* orthorhombic LiAgZn6 in Pmm2, No. 25: r2SCAN formation energy -0.10 eV/atom
* orthorhombic MoRuP in Pnma, No. 62, (210) facet: r2SCAN work function 4.55 eV
* triclinic Ba8Sr7WO4(O2)14 in P1, No. 1: HSE06 calculated least direct gap 3.19 eV
* monoclinic Sr16YSc15O40 in Cm, No. 8: HSE06 calculated band gap 5.34 eV
* tetragonal GaGe2Sb in I-42d, No. 122, S_i: r2SCAN+rVV10 volume that one added S atom takes up 23.9 Å³, change of the cell's net moment with one S atom added 0.00 μB
* Td-WTe2: r2SCAN+rVV10 magnetic moment 0.00 μB/atom
* orthorhombic TiTa24W7 in Fmmm, No. 69: r2SCAN shear modulus 81 GPa, Young's modulus 216 GPa
* cubic Laves phase MgCu2, (311) facet: r2SCAN work function 4.06 eV